Calculated properties

| Compound | Symmetry | Method | Result |
|---|---|---|---|
| Y5Au4Al | P4/mmm, No. 123 | r²SCAN | interband ε2 (0.5 eV) 84; interband ε2 (0.75 eV) 58; interband ε2 (1 eV) 27; interband ε2 (1.25 eV) 16; interband ε2 (1.5 eV) 15; interband ε2 (2 eV) 12 |
| Co2GaGe | P4/mmm, No. 123 | r²SCAN | interband ε2 (0.5 eV) 16; interband ε2 (0.75 eV) 20; interband ε2 (1 eV) 11; interband ε2 (1.25 eV) 10; interband ε2 (1.5 eV) 13; interband ε2 (2 eV) 18 |
| Cu10Si3 | P6_3/m, No. 176 | r²SCAN | interband ε2 (3 eV) 14; interband ε2 (5 eV) 6.8 |
| Sc4RhAl3 | P4/mmm, No. 123 | r²SCAN | interband ε2 (3 eV) 13; interband ε2 (5 eV) 7.5 |
| Nb6RuAl | Pm-3 | r²SCAN | interband ε2 (3 eV) 20; interband ε2 (5 eV) 11 |
| Y2Ga2Te | R-3m | r²SCAN | interband ε2 (0.5 eV) 15; interband ε2 (0.75 eV) 19; interband ε2 (1 eV) 13; interband ε2 (1.25 eV) 13; interband ε2 (1.5 eV) 15; interband ε2 (2 eV) 18 |
| γ′-Fe3PdN | - | r²SCAN | interband ε2 (3 eV) 15; interband ε2 (5 eV) 9.6 |
| MgGaSb | Pnma, No. 62 | r²SCAN | interband ε2 (0.5 eV) 8.5; interband ε2 (0.75 eV) 5.4; interband ε2 (1 eV) 7.7; interband ε2 (1.25 eV) 14; interband ε2 (1.5 eV) 30; interband ε2 (2 eV) 51 |
| Pt5AlSn | P4/mmm, No. 123 | r²SCAN | interband ε2 (0.5 eV) 24; interband ε2 (0.75 eV) 20; interband ε2 (1 eV) 29; interband ε2 (1.25 eV) 49; interband ε2 (1.5 eV) 52; interband ε2 (2 eV) 28 |
| Mg2InSn2 | P4/mbm, No. 127 | r²SCAN | interband ε2 (3 eV) 14; interband ε2 (5 eV) 2.8 |
| Ca3InP | C2/m, No. 12 | r2SCAN+rVV10 | interband ε2 (3 eV) 8.7; interband ε2 (5 eV) 4.7 |
| LaMg2Al | F-43m | r²SCAN | interband ε2 (0.5 eV) 60; interband ε2 (0.75 eV) 73; interband ε2 (1 eV) 33; interband ε2 (1.25 eV) 16; interband ε2 (1.5 eV) 11; interband ε2 (2 eV) 36 |
| CaHfAs2 | R-3m, No. 166 | r²SCAN | interband ε2 (3 eV) 6.2; interband ε2 (5 eV) 12 |
| CaPd3Bi | Imma | r²SCAN | interband ε2 (3 eV) 9.8; interband ε2 (5 eV) 5.0 |
| Ti3Ni3Pt2 | Pmmm | r²SCAN | interband ε2 (3 eV) 21; interband ε2 (5 eV) 9.1 |
| Ti4CoNiP2 | Pm, No. 6 | r²SCAN | interband ε2 (3 eV) 18; interband ε2 (5 eV) 9.4 |
| Li2TaO3 | Immm, No. 71 | r²SCAN | interband ε2 (0.5 eV) 2.0; interband ε2 (0.75 eV) 0.02; interband ε2 (1 eV) 0.07; interband ε2 (1.25 eV) 0.08; interband ε2 (1.5 eV) 0.07; interband ε2 (2 eV) 0.06 |
| NbV2Sn | P4/mmm, No. 123 | r²SCAN | interband ε2 (3 eV) 19; interband ε2 (5 eV) 10 |
| ZrSi2 | Cmmm | r²SCAN | interband ε2 (3 eV) 21; interband ε2 (5 eV) 14 |
| MnCuAu2 | I4/mmm, No. 139 | r²SCAN | interband ε2 (3 eV) 11; interband ε2 (5 eV) 4.7 |
| YMn4B | P6/mmm | r²SCAN | interband ε2 (3 eV) 12; interband ε2 (5 eV) 6.9 |
| LaIrPF | P4/nmm, No. 129 | r²SCAN | interband ε2 (3 eV) 17; interband ε2 (5 eV) 7.0 |
| Zr5H8 | I4/m, No. 87 | r²SCAN | interband ε2 (0.5 eV) 37; interband ε2 (0.75 eV) 29; interband ε2 (1 eV) 27; interband ε2 (1.25 eV) 26; interband ε2 (1.5 eV) 21; interband ε2 (2 eV) 16 |
| Nb14SnSb | Cmmm | r²SCAN | interband ε2 (0.5 eV) 100; interband ε2 (0.75 eV) 59; interband ε2 (1 eV) 46; interband ε2 (1.25 eV) 46; interband ε2 (1.5 eV) 38; interband ε2 (2 eV) 24 |